| crystal | symmetry | functional | remark | result |
|---|---|---|---|---|
| TiHfO4 | P2_12_12 | the study of doping limits (r2SCAN, against HSE06's band edges) | - | n-type doping limit below the conduction-band bottom -0.28 eV; p-type doping limit above the valence-band top 1.83 eV; lower doping limit -0.28 eV |
| Ni4Zr3Si4 | Immm | DFT (r2SCAN) | - | formation energy -0.9 eV/atom |
| NdNaS2 | R-3m | hybrid DFT (HSE06) | 4f levels left out | calculated least direct gap 3.67 eV; calculated band gap with spin-orbit coupling 2.98 eV |
| GaBaH5 | Pmn2_1 | DFT (r2SCAN) | - | density 3.59 g/cm³; energy above competing phases -4 meV/atom; cohesive energy 2.70 eV/atom |
| Os2HfSc(211) | Fm-3m | DFT (r2SCAN) | - | surface energy 2.8 J/m2 |
| Zr3SnO8 | P-1 | TASK | - | calculated band gap 4.6 eV |
| Cs4SeCl2 | I4_1/amd | DD-r2SCANH with spin-orbit coupling | - | excess of the least direct gap over the band gap by DD-r2SCANH 0.00 eV |
| Ag3YTe3(2-1-16) | R-3 | DFT (r2SCAN) | - | surface energy 0.3 J/m2 |